crystal & space group & theory & incompressibility [GPa] \\
\hline
In$_{2}$SeS & R3m, #160 & rev-vdW-DF2 & 27 \\
K$_{2}$TeBr$_{4}$ & I4/mmm, #139 & BEEF-vdW & 10 \\
B$_{4}$AsP$_{3}$ & Cm, #8 & PET-OMAD-S (machine-learned potential) & 153 \\
BaCa$_{3}$Zn$_{2}$ & P4mm, #99 & BLYP & 27 \\
Cd$_{2}$TlPN$_{4}$ & Pmn2$_{1}$, #31 & PBEsol & 138 \\
K$_{4}$AuICl$_{2}$ & P2/m, #10 & MACE-MPA-0 (machine-learned potential) & 15 \\
CaTiGa & P4/nmm, #129 & PET-MAD-S 1.6 (machine-learned potential) & 64 \\
CaMg$_{2}$Ni$_{2}$ & I4/mmm, #139 & PBEsol & 62 \\